First-principles data

formula	symmetry	functional	average Bader volume of La [Å3]	average Bader volume of Y [Å3]	average Bader volume of Ir [Å3]
La2YIr	Pnma, no. 62	r2SCAN meta-GGA	30.3	24.8	36.2